Computed values

| formula | case | theory | remark | change in adsorption energy relative to the clean surface (positive = weaker binding) [eV] |
|---|---|---|---|---|
| NH₃(ads) on Ru(0001) with an initial acetylacetonate coverage of 1.9 per nm² | 1.59 nm² cell, acac: acetylacetonate | RPBE//rev-vdW-DF2 | the same calculation in rev-vdW-DF2 missed its lab check on clean surfaces; the clean surface's cell may differ in width | -0.10 |